Calculated properties

TASK predicts that the In_P point defect near the Al2O3/In-terminated InP(001) heterointerface (4.7 Å into the InP from interface 2, the lower cation-terminated (001) face of InP against Al2O3, at a site bonded to 4 In) (remark: one site in one model; a metastable level in HSE06; the same calculation in HSE06 missed its lab check) has an E_t − E_v (+2/+1), InP of 0.20 eV and an E_t − E_v (+1/0), InP of 0.41 eV.